Computed values

crystal; case; method; remark; W 4f7/2 BE (vs. EF, one-point calibration to experiment) [eV]; W 4f7/2 CLS relative to the substrate component [eV]; initial-state contribution to the W 4f7/2 core-level shift relative to the substrate peak [eV]; final-state contribution to the W 4f7/2 core-level shift relative to the substrate peak [eV]
clean W(110) surface; "surface W atom (bonded to 10 W, and to Si and Cl of the adsorbate; 0.1 Å above the adsorbate-free surface's top heavy atom) beside reacted SiH3Cl (split into SiH3 (on W) and Cl (on W)), surface coverage 0.88 nm⁻²"; r2SCAN ΔSCF on r2SCAN+rVV10 geometries; "its lab check passed, but had no case like this; other products may be lower"; 31.22; -0.17; -0.05; -0.12